Computed values

We ran r²SCAN on a Zn atom (neighbours O at 1.94, 1.98, 2.00, 2.20 and 2.27 Å; H at 1.79 Å; nearest metal Ga at 2.88 Å; 1.79 Å from the defect) at interstitial H (charge 0; as H on metal; nearest metals Zn at 1.8 Å, Zn at 1.8 Å, Zn at 2.8 Å, Ga at 3.1 Å and Ga at 3.1 Å) in a-InGaZnO4 at a low density of 5.53 g/cm³ (remark: a learned potential made the glass; the structure isn't a minimum in HSE06; the isotropic part lacks core polarization; this form is never the stable one in HSE06) and found that its isotropic ⁶⁷Zn hyperfine coupling is -56.3 MHz, its principal ⁶⁷Zn hyperfine value (smallest in size) is -42.2 MHz, its principal ⁶⁷Zn hyperfine value (middle in size) is -50.1 MHz and its principal ⁶⁷Zn hyperfine value (largest in size) is -76.7 MHz.